| Compound | System | Theory | Remark | Initial-state ΔBE(O 1s) vs. the O mean in the defect-free film [eV] | O 1s binding energy shift without final-state effects, relative to the same atom in the absence of the defect [eV] |
|---|---|---|---|---|---|
| low-density a-InGaZnO4 (ρ = 4.75 g/cm³) | O atom (bonded to 1 Ga and 2 Zn; 2.79 Å from the defect) at interstitial H (charge -1; as H on metal; nearest metals Ga at 1.6 Å, Zn at 2.4 Å, Ga at 3.3 Å, Zn at 3.4 Å and Zn at 3.5 Å) | r2SCAN meta-GGA | not checked against measurements; a learned potential made the glass; usually not the lowest form at this charge; without the cell's charged background, about 0.2 eV higher per unit of positive charge; with the core hole its sign may differ | -0.50 | -0.28 |